With r2SCAN+rVV10, we obtain for Pd6Cu2B (space group Fm-3m) (+3% biaxial strain in (001), no Poisson relaxation) a calculated bandgap of 0.00 eV.

Calculations on BaPbZr2O6 (space group Amm2) with PBEsol+U yield a calculated bandgap of 3.22 eV.